| formula | symmetry | theory | energy of mixing from LaAlO3 and LaGaO3 in the Pm-3m structure [meV/atom] |
|---|---|---|---|
| Al$_{2}$GaLa$_{3}$O$_{9}$ | P-3m1 | DFT (PBE) | -0.231 |